compound; space group; system; functional; remark; result
GaAs; -; Os(Ga) defect, total spin moment of 1 μB in the 0 charge state and 2 μB in the -1 charge state; r2SCAN meta-GGA; "the spin is unsure; one charge would lose its carrier to a band"; "generalised configuration coordinate offset ΔQ between the 0 and -1 charge states 2.45 amu^½ Å; largest atom displacement on changing charge state, 0/-1 0.09 Å"
monoclinic ZrO2; P21/c; Au on Zr's site, net spin 0 μB at charge +1 and 1 μB at charge 0; DD-r2SCAN; one charge is never the lowest (negative U); "generalised configuration coordinate offset ΔQ between the +1 and 0 charge states 4.10 amu^½ Å; largest atom displacement on changing charge state, +1/0 0.70 Å"
4H-SiC; P63mc; vacancy of C next to interstitial H, on the quasi-cubic site of C, net spin 1 μB at charge +2 and 0 μB at charge +1, in a metastable form at charge +2; DD-r2SCAN; one charge is never the lowest (negative U); "generalised configuration coordinate offset ΔQ between the +2 and +1 charge states 1.95 amu^½ Å; largest atom displacement on changing charge state, +2/+1 0.29 Å"
cubic ZnS; -; Cr(Zn) defect, total spin moment of 3 μB in the +1 charge state and 4 μB in the 0 charge state; HISS; -; "generalised configuration coordinate offset ΔQ between the +1 and 0 charge states 2.50 amu^½ Å; largest atom displacement on changing charge state, +1/0 0.19 Å"
beta-Si3N4; P63/m; C on Si's site next to Ti on Si's site, net spin 1 μB at charge -1 and 0 μB at charge -2, in a metastable form at charge -1; HISS; the spin is unsure; "generalised configuration coordinate offset ΔQ between the -1 and -2 charge states 4.50 amu^½ Å; largest atom displacement on changing charge state, -1/-2 0.85 Å"
HfZrO4; Pc; Sc on Hf's site next to a vacancy of O, on the O site with 2 Hf + 1 Zr neighbours at a mean 2.11 Å, net spin 1 μB at charge -2 and 0 μB at charge -3, in a metastable form at charge -2; DD-r2SCAN; the pair isn't bound at some charges; "generalised configuration coordinate offset ΔQ between the -2 and -3 charge states 4.98 amu^½ Å; largest atom displacement on changing charge state, -2/-3 0.50 Å"
alpha-Al2O3; R-3c; Si on Al's site next to interstitial H, net spin 0 μB at charge 0 and 1 μB at charge -1; HISS; -; "generalised configuration coordinate offset ΔQ between the 0 and -1 charge states 1.58 amu^½ Å; largest atom displacement on changing charge state, 0/-1 0.16 Å"
cubic diamond (C); -; Au(C) defect, total spin moment of 2 μB in the +1 charge state and 3 μB in the 0 charge state; HISS; the spin is unsure; "generalised configuration coordinate offset ΔQ between the +1 and 0 charge states 1.16 amu^½ Å; largest atom displacement on changing charge state, +1/0 0.08 Å"